DFT results

Fe4 Ga1 Sc1 in No. 216, Mn-on-Fe substitution, 1 in 16 by PBEsol+DMFT → largest long-lived d-shell local moment in the paramagnetic state 2.731 μB, maximum instantaneous local moment of a d shell 3.128 μB
W2Co3Pt4 in C2/m by PBEsol+DMFT → largest long-lived d-shell local moment in the paramagnetic state 0.738 μB, maximum instantaneous local moment of a d shell 1.561 μB, mass enhancement m*/m 1.723